First-principles data

Calculations on a (0001) film of NbNi3 (about 13 Å thick, with V for the outermost Nb) with DFT-r2SCAN (remark: doubtful) yield a vacuum work function of 4.99 eV.
Calculations on a (100) surface slab of Sb₃Sc₂Y (thickness ≈ 8 Å, indexed as {110} in the underlying cubic cell, Lu substituted for the outermost Y) with HISS yield a vacuum work function of 4.18 eV.
With r2SCAN+SOC, we obtain for a (001)-oriented surface of monoclinic AgAu₆In₃ (P2₁/m, monoclinic) (film 10.1 angstroms in thickness) a vacuum work function of 4.32 eV.
With HISS, we obtain for a (101)-oriented surface of tetragonal Nb₂Si₂V (P4/mbm, tetragonal) (film 12.4 angstroms in thickness) a vacuum work function of 3.85 eV.
With DFT-HSE06, we obtain for a (101̄0)-oriented surface of hexagonal CuMg₅ (P6̄2m, hexagonal) (film 9.2 angstroms in thickness) a vacuum work function of 3.51 eV.
Calculations on a (101̄0)-oriented surface of hexagonal PtSi₂Y₃Zn₃ (P6̄2m, hexagonal) (film 11.7 angstroms in thickness) with DFT-PBEsol yield a vacuum work function of 3.05 eV.
Calculations on a (112̄0)-oriented surface of hexagonal Cu₂PdSn₂ (P6̄m2, hexagonal) (film 4.4 angstroms in thickness) with r2SCAN+SOC yield a vacuum work function of 4.63 eV.
With DFT-r2SCAN, we obtain for the (0001) surface of TaCo2Ni (R-3m) (18.5 Å film) a vacuum work function of 5.04 eV.